DFT results

Formula & System & Functional & Ge-H bond distance [Å] & Bond distance R(Ge–Ge) [Å] \\
\hline
H/Ge(111) (1 ML, one H on each top Ge) & surface Ge atom (bonded to H and 3 Ge; level with the surface's top heavy atom; one of 9 alike) & r²SCAN+rVV10 & 1.54 & 2.44 \\